First-principles data

Na3Sb(BO3)(PO4) (P21/m) by DFT (r2SCAN) -> P 3p electron count per atom (filled states) 1.1, mean energy of the filled phosphorus 3p states measured from the valence band edge -5.74 eV, O 2p electron count per atom (filled states) 5.1, mean energy of the filled oxygen 2p states measured from the valence band edge -3.32 eV
Ni2CuBi4 (Cmcm) by r2SCAN+rVV10 -> Ni 3d electron count per atom (filled states) 8.9, centroid of the occupied Ni 3d PDOS (EF = 0) -2.13 eV, Cu 3d electron count per atom (filled states) 9.8, centroid of the occupied Cu 3d PDOS (EF = 0) -2.81 eV, Bi 6s electron count per atom (filled states) 1.9, centroid of the occupied Bi 6s PDOS (EF = 0) -11.09 eV
Ta3Pt (Pm-3n) by DFT (r2SCAN) -> Ta 5d electron count per atom (filled states) 4.0, centroid of the occupied Ta 5d PDOS (EF = 0) -2.68 eV, Pt 5d electron count per atom (filled states) 8.7, centroid of the occupied Pt 5d PDOS (EF = 0) -4.71 eV
KLiCeSe3 (P21/m) by r2SCAN+rVV10 -> K 3p electron count per atom (filled states) 6.0, mean energy of the filled potassium 3p states measured from the valence band edge -12.91 eV, Ce 5d electron count per atom (filled states) 2.2, Ce 4f electron count per atom (filled states) 1.0, mean energy of the filled cerium 4f states measured from the valence band edge -0.58 eV, Se 4p electron count per atom (filled states) 4.7